Calculated properties

When BaPbTeSe [#160] is calculated with HSE06 hybrid DFT, the theoretical smallest direct gap is 1.993 eV. We ran DFT (PBE) on GdLuGaAlO6 [#8] (in the unit cell of LuInGaAlO6) and found that its highest spin moment of any atom is 6.767 Bohr magnetons. When Ga4TeSe3 [#164] (P-3m1 atomic arrangement with 17% mixed pairs) is calculated with DFT-LDA, the formation energy is -0.47 eV per atom. We ran GLLB-SC on hafnium zirconate [#7] and found that its effective mass of electrons is 2.27 m_e.